Calculated properties

According to rev-vdW-DF2, the reaction SiCl3F* → SiCl2F* + Cl* on Ni-terminated δ-Ni2Si(100) (axes b < a < c) (remark: this method missed its lab check) has an activation energy from the adsorbed reactant of 0.34 eV and a transition-state energy relative to the gas-phase reactant of -0.54 eV.
According to RPBE//rev-vdW-DF2, the elementary step Ti(C6H6)(NH3)* → Ti(C6H6)(NH2)* + H* at the N/Ti-terminated (100) surface of TiN has an activation energy from the adsorbed reactant of 0.46 eV.
According to RPBE//rev-vdW-DF2, AlH2I* → AlH2* + I* on the Al-terminated θ-CuAl2(001) surface has an activation energy from the adsorbed reactant of 0.09 eV and a transition-state energy relative to the gas-phase reactant of -1.23 eV.
According to optB88-vdW//rev-vdW-DF2, cyclo[CH2CH2CH2CH2CH2CH2]* → cyclo[CH2CH2CH2CH2CH2CH]* + H* on Si-terminated tetragonal MoSi2(112) (remark: the same calculation in rev-vdW-DF2 missed its lab check) has an activation energy from the adsorbed reactant of 1.47 eV and a transition-state energy relative to the gas-phase reactant of 0.91 eV.
According to r²SCAN+rVV10//rev-vdW-DF2, Mo(C6H6)(a) → Mo(a) + C6H6(a) on the (111) face of molybdenum (remark: the same calculation in rev-vdW-DF2 missed its lab check; the saddle has no imaginary mode on a rigid slab; an earlier saddle may be higher) has an activation energy from the adsorbed reactant of 0.95 eV.
At the RPBE//rev-vdW-DF2 level, OH* dissociation into H* and O* on CH3C-covered Rh(111) (CH3C coverage 6.0 nm⁻²) (surface cell area 1.01 nm²) shows an activation energy from the adsorbed reactant of 1.01 eV, an activation barrier for the back reaction starting from separately adsorbed products of 1.09 eV and a TS energy shift, covered minus clean surface, gas-referenced of 0.22 eV.
At the RPBE//rev-vdW-DF2 level, Si3H8* dissociation to SiH3SiHSiH3* and H* on C54-phase TiSi2(131) with mixed Si/Ti termination (indexed with a < b < c) (remark: it probably has a faster way to split) shows an activation energy from the adsorbed reactant of 0.12 eV and a transition-state energy relative to the gas-phase reactant of -0.56 eV.
At the RPBE//rev-vdW-DF2 level, the reaction Al(N(CH3)2)2Cl* → Al(N(CH3)2)2* + Cl* on Al-terminated Al3Ti(110) shows an activation energy from the adsorbed reactant of 0.37 eV and a transition-state energy relative to the gas-phase reactant of -0.94 eV.
At the optB88-vdW//rev-vdW-DF2 level, *PF2O → *PFO + *F over Ir(111) (remark: the same calculation in rev-vdW-DF2 missed its lab check) shows an activation energy from the adsorbed reactant of 1.42 eV.
According to r²SCAN+rVV10//rev-vdW-DF2, *CHC(CF3)O → *CHC(CF2)O + *F over Cu(111) (remark: the same calculation in rev-vdW-DF2 missed its lab check) has an activation energy from the adsorbed reactant of 0.90 eV.
At the rev-vdW-DF2 level, the reaction cyclo[C(CHC)CHCHCHCHCH]* → cyclo[C(CHC)CHCCHCHCH]* + H* on Ru(10-11) (remark: this method missed its lab check) shows an activation energy from the adsorbed reactant of 0.83 eV.
According to RPBE//rev-vdW-DF2, Al–F bond cleavage (Al(N(CH3)2)2F* → Al(N(CH3)2)2* + F*) on the Al/Ir termination of IrAl(110) has an activation energy from the adsorbed reactant of 0.87 eV and a transition-state energy relative to the gas-phase reactant of -0.55 eV.
According to RPBE//rev-vdW-DF2, the reaction SiCl2F* → SiCl2* + F* on Si-terminated NbSi2(10-12) (remark: the saddle has no imaginary mode on a rigid slab) has an activation energy from the adsorbed reactant of 0.15 eV.
At the RPBE//rev-vdW-DF2 level, the elementary step Al(C2H5)3Cl* → Al(C2H5)3* + Cl* at the Al/Rh-terminated (110) surface of RhAl (remark: the barrier may be too low, as DFT didn't follow the whole path) shows an activation energy from the adsorbed reactant of 0.33 eV.
At the optB88-vdW//rev-vdW-DF2 level, splitting of CCCCC* into CCC* and C2* on Al-terminated γ-TiAl(110) (remark: the same calculation in rev-vdW-DF2 missed its lab check; the saddle has no imaginary mode on a rigid slab; the barrier may be too low, as DFT didn't follow the whole path) shows an activation energy from the adsorbed reactant of 1.24 eV.
At the optB88-vdW//rev-vdW-DF2 level, cyclo[CCCHCHCH](ads) → CCHCHCHC(ads) on the Si-terminated (111) surface of NiSi2 (remark: the same calculation in rev-vdW-DF2 missed its lab check) shows an activation energy from the adsorbed reactant of 2.56 eV.
At the r²SCAN+rVV10//rev-vdW-DF2 level, SiF2CH3* dissociation to CH3* + SiF2* on Mo5Si3(110)-Si (remark: the same calculation in rev-vdW-DF2 missed its lab check) shows an activation energy from the adsorbed reactant of 1.12 eV.
At the rev-vdW-DF2 level, the reaction CHCHCCCH* → CHCCCH* + CH* on Si-terminated IrSi(011) (axes b < a < c) (remark: this method missed its lab check) shows an activation energy from the adsorbed reactant of 1.74 eV.
According to rev-vdW-DF2, Al(CH3)3F* dissociation to Al(CH3)2F* + CH3* on Al3Ta(110)-Al (remark: this method missed its lab check) has an activation energy from the adsorbed reactant of 0.27 eV.
According to optB88-vdW//rev-vdW-DF2, the reaction cyclo[C(CH2CH3)CH2CH2CHCH]* → EtCpH* + H* on Co(0001) (EtCpH: 1-ethylcyclopentadiene) (remark: the same calculation in rev-vdW-DF2 missed its lab check) has an activation energy from the adsorbed reactant of 0.38 eV.
According to r²SCAN+rVV10//rev-vdW-DF2, SiFCH3* dissociation to CH3* + SiF* on TaSi2(10-12)-Si (remark: the same calculation in rev-vdW-DF2 missed its lab check; the barrier may be too low, as DFT didn't follow the whole path) has an activation energy from the adsorbed reactant of 0.94 eV.
At the r²SCAN+rVV10//rev-vdW-DF2 level, the reaction W(CH3)3* → W(CH3)2* + CH3* on Si-terminated tetragonal WSi2(112) (remark: the same calculation in rev-vdW-DF2 missed its lab check; the saddle has no imaginary mode on a rigid slab; further bonds break past the saddle) shows an activation energy from the adsorbed reactant of 0.26 eV.
At the r²SCAN+rVV10//rev-vdW-DF2 level, the elementary step cyclo[CH(CH2CH3)CH2CH2CH2CH2]_ads → cyclo[C(CH2CH3)CH2CH2CH2CH2]_ads + H_ads at the Si-terminated CoSi2(111) surface (remark: the same calculation in rev-vdW-DF2 missed its lab check) shows an activation energy from the adsorbed reactant of 1.11 eV and a transition-state energy relative to the gas-phase reactant of 0.56 eV.
At the RPBE//rev-vdW-DF2 level, the reaction AlH3(N(CH3)3)* → AlH2(N(CH3)3)* + H* on Al/Ni-terminated NiAl(110) precovered with 22.4 Ni per nm² (surface cell area 0.94 nm²) (remark: a bond is so stretched that an adsorbate may be little more than its pieces; an adsorbed state may be short-lived; it may split as it lands; the top lies below the separated reactants or products) shows an activation energy from the adsorbed reactant of -0.01 eV.
According to rev-vdW-DF2, the reaction NHN* → N2* + H* on Ni(111) (remark: this method missed its lab check) has an activation energy from the adsorbed reactant of 0.70 eV.
At the r²SCAN+rVV10//rev-vdW-DF2 level, the reaction Al(CH2CHCH2)(N(CH3)2)2* → Al(N(CH3)2)2* + CH2CHCH2* on Al/Co-terminated CoAl(110) (remark: the same calculation in rev-vdW-DF2 missed its lab check; the program warned about an electronic state; the slab's lower magnetic state isn't used) shows an activation energy from the adsorbed reactant of 0.20 eV.
At the RPBE//rev-vdW-DF2 level, the surface reaction MoO2(NH2)(ads) → MoO(NH)(OH)(ads) on Mo/N-terminated β-Mo2N(001) shows an activation energy from the adsorbed reactant of 1.63 eV.
According to RPBE//rev-vdW-DF2, the reaction ZrI4* → ZrI3* + I* on Si-terminated ZrSi2(021) (axes c < a < b) has an activation energy from the adsorbed reactant of 0.35 eV and a transition-state energy relative to the gas-phase reactant of -0.26 eV.
According to optB88-vdW//rev-vdW-DF2, the reaction Ta(NH2)Cl* → TaCl* + NH2* on N-terminated ε-TaN(10-11) (remark: the same calculation in rev-vdW-DF2 missed its lab check) has an activation energy from the adsorbed reactant of 0.67 eV.